At the r2SCAN with semicore states level, an O atom (bonded to 3 Ga at 1.85 to 1.94 Å) in non-crystalline Ga2O3 (defect-free, quenched sample 2) (remark: such values missed their lab check; a learned potential made the glass) shows an oxygen-17 quadrupolar coupling C_Q of 5.47 MHz.
At the r²SCAN level, an O atom (bonded to 1 In, 1 Ga and 2 Zn; 3.02 Å from the defect) at an O vacancy (charge 0; the missing O was bonded to 1 In and 3 Zn; nearest metals In at 1.6 Å, Zn at 1.8 Å, Zn at 2.2 Å, Zn at 2.6 Å and In at 3.2 Å) in non-crystalline InGaZnO4 (remark: such values missed their lab check; a learned potential made the glass; the sign means little, as η is near 1) shows an oxygen-17 quadrupolar coupling C_Q of 2.57 MHz and an asymmetry parameter η of the electric field gradient tensor of 0.92.
At the LAK on r2SCAN geometries level, an O atom (bonded to 1 Ga and 3 Zn at 1.86 to 1.99 Å) in amorphous GaZnO_x (Ga/Zn = 1/2) (defect-free, quenched sample 1) (remark: such values missed their lab check; a learned potential made the glass; the sign means little, as η is near 1) shows an oxygen-17 quadrupolar coupling C_Q of -2.29 MHz.
According to HSE06 on r2SCAN geometries, an O atom (bonded to 2 In, 1 Ga and 1 Zn; 3.68 Å from the defect) at interstitial H (charge -1; as H on metal; nearest metals Zn at 1.6 Å, In at 1.9 Å, In at 2.4 Å, In at 3.1 Å and In at 3.2 Å) in amorphous phase of In-Ga-Zn-O with 4:2:3 cation stoichiometry (remark: such values missed their lab check; a learned potential made the glass; usually not the lowest form at this charge; includes a lasting rearrangement of the glass) has an oxygen-17 quadrupolar coupling C_Q of -1.87 MHz.
According to r²SCAN, an O atom (bonded to 4 In; 3.97 Å from the defect) (the higher in coupling of 2 such) at an O vacancy (charge +2; the missing O was bonded to 4 In; nearest metals In at 2.1 Å, In at 2.2 Å, In at 2.3 Å, In at 2.3 Å and In at 3.4 Å) in amorphous InZnO_x (In/Zn = 5/1) (remark: such values missed their lab check; a learned potential made the glass; includes a lasting rearrangement of the glass) has an oxygen-17 quadrupolar coupling C_Q of 2.44 MHz and an asymmetry parameter η of the electric field gradient tensor of 0.45.
According to HSE06 on r2SCAN geometries, an O atom (of a hydroxyl; neighbours Zn at 1.98 Å (which has 5 O), Zn at 2.05 Å (4 O), In at 2.33 Å (6 O); H at 1.002 Å; 1.0 Å from the defect) at interstitial H (charge +1; as a hydroxyl; nearest metals Zn at 2.2 Å, Zn at 2.4 Å, Zn at 2.5 Å, Ga at 2.5 Å and In at 2.7 Å) in amorphous phase of In-Ga-Zn-O with 1:1:2 cation stoichiometry (remark: such values missed their lab check; a learned potential made the glass) has an oxygen-17 quadrupolar coupling C_Q of -3.85 MHz and an asymmetry parameter η of the electric field gradient tensor of 0.11.
According to r²SCAN, an O atom (bonded to 1 In and 2 Ga; 2.69 Å from the defect) at an O vacancy holding one H (charge +1; as H on metal; the missing O was bonded to 3 In and 1 Ga; nearest metals In at 2.0 Å, In at 2.2 Å, In at 2.3 Å, Ga at 2.9 Å and In at 3.7 Å) in amorphous InGaO_x (In/Ga = 3/1) (remark: such values missed their lab check; a learned potential made the glass) has an oxygen-17 quadrupolar coupling C_Q of 6.44 MHz and an asymmetry parameter η of the electric field gradient tensor of 0.24.
At the LAK on r2SCAN geometries level, an O atom (bonded to 3 Ga at 1.82 to 1.97 Å) (the lower in coupling of 2 such) in amorphous InGaO_x (In/Ga = 1/5) (defect-free, quenched sample 2) (remark: such values missed their lab check; a learned potential made the glass) shows an oxygen-17 quadrupolar coupling C_Q of 4.85 MHz.